Calculated properties

## TaW2Mo in P4mm, (110) surface plane, 9.0 Å film
DFT-HSE06 results
work function: 4.75 eV

## Ca6Sc2N2Bi3Sb in C2
optB88-vdW results
remark: doubtful: it includes the strain energy of another functional's geometry
energy of mixing from Ca3ScNSb2 and Ca3ScNBi2 in the Immm structure: 0.873 meV/atom

## Ta2NbWC3 in R3m
vdW-DF-cx results
remark: doubtful: it includes the strain energy of another functional's geometry
energy of formation: -0.52 eV per atom

## Zr3Ga7 in C2/m, (100) surface plane, 15.0 Å film
DFT-PBEsol results
density of states within about 0.2 eV of the Fermi level: 0.410 states/eV per atom

## Mn3Ni2 in P4/mmm
AM05 results
net moment: 2.38 μB per atom

## Na2AgTlF6 in R3, neutral Tl interstitial, 30-atom cell
DFT-PBEsol results
remark: doubtful
net spin moment of the cell: 0.122 μB
largest spin moment on one atom: 0.032 μB

## MgScIrNi in F-43m, (110) surface plane, 11.0 Å film
DFT-PBEsol results
density of states within about 0.2 eV of the Fermi level: 0.502 states/eV per atom

## Ti13Ni2 in P-1
PET-OMat-S (machine-learned potential) results
lowest optical phonon at the zone centre (negative if imaginary): 39.82 cm⁻¹

## LiTbSe2 in R-3m
PET-OMat-S (machine-learned potential) results
energy of formation: -1.70 eV per atom

## TaWIr3Co3 in Amm2
DFT-PBEsol results
density of states within about 0.4 eV of the Fermi level: 0.716 states/eV per atom

## Bi2Sb2S3Te3 in P2/m, ultrathin sheet, 3 layers
TASK results
theoretical band gap: 0.64 eV

## AgCd2GaS2Se2 in Pm, neutral Cd monovacancy (V_Cd) (site 2 of 2), 32-atom cell
DFT-r2SCAN results
mean outward shift of the defect site's first shell of neighbours: -0.177 Å
largest shift of a host atom: 0.504 Å

## Sc4Te4Se in C2/m
SG4 results
density of states within about 0.2 eV of the Fermi level: 0.458 states/eV per atom

## LiBaAs in P-6m2, Ba-site Rb (Rb_Ba), 1 in 8
PET-OMat-S (machine-learned potential) results
substitution energy: 1.78 eV

## lanthanum titanium trioxide in P-1, neutral La monovacancy (V_La), 30-atom cell
HISS+SOC results
density of states within about 0.4 eV of the Fermi level: 0.112 states/eV per atom

## Te2Se, neutral Te monovacancy (V_Te) (3-fold site) in a sheet, 48-atom cell
DFT (LDA) results
remark: doubtful: the cells may differ in a second way, such as a distortion that only some of them made, so their differences needn't come from the stated change
ionization potential: 5.79 eV